Calculated properties

formula, space group, case, functional, remark, result
BaGdAuSe3 (barium gadolinium gold selenide), #63, "v(Se) (q = 0) center (next to 2 Au, 2 Ba and 2 Gd), simulation box of 36 atoms", HISS, -, total magnetization of the cell 42 μ_B; max. atomic spin moment ms 7.030 μ_B
Sr2Cu6As5 (strontium copper arsenide), #139, "(101) slab, slab thickness = 4.1 Å", rev-vdW-DF2, -, theoretical energy band gap 0.00 eV
Ca5MgTe6 (calcium magnesium telluride), #12, -, DFT (r2SCAN), -, mean bond length at the Te site for 6-fold coordination 3.162 angstrom
tin selenide (SnSe), #11, "ultrathin sheet, 1-layer", r2SCAN+rVV10, "doubtful: the cells may differ in a second way, such as a distortion that only some of them made, so their differences needn't come from the stated change", cleaving energy 0.50 J/m^2
(001)-oriented Ti6C2O surface, #136, slab thickness = 4.6 Å, r2SCAN+D3(BJ)-ATM, -, surface energy per unit area 3.46 J/m^2
SrMgPt2Zn, I-4m2, "Ca substituting for Sr, 1 in 5", hybrid DFT (HSE06), -, density of states N(E) averaged over approximately EF ± 0.4 eV 0.285 states/eV per atom
Cd4Mg3S6Se, #8, "Au(Cd) center (site 1 of 4), 1 in every 8 substituted", DFT (LDA), doubtful: it includes the strain energy of another functional's geometry, substitutional energy 2.40 eV
CaMnCl4 (calcium manganese chloride), -, "Al(Mn) center in a sheet, 1 in every 6 substituted", DFT-PBEsol, -, E_vac − E_VBM 3.95 eV